HSE06-D3(BJ)//r2SCAN+rVV10 predicts that the etch step (*O)2SnF2 + HF(g) + H2O(g) → (*O)SnF3···*OH + H2O(g) (HF adding across the Sn-O back bond, with H2O as the proton's relay; once the site has reacted with 1 HF; Sn in place of the reacting Si atom; the site also has a dative bond to *OH) on hydroxylated α-cristobalite SiO₂(101) (4.9 OH/nm², single silanols) (1.63 nm² supercell) (remark: r2SCAN+rVV10 missed its lab check on barriers; a barrierless path may exist; a higher saddle may lie on the way; the product is barely a minimum; the saddle covers only a later part of the step; the saddle covers only part of the step) has an Ea,rev (from adsorbed products) of 0.03 eV.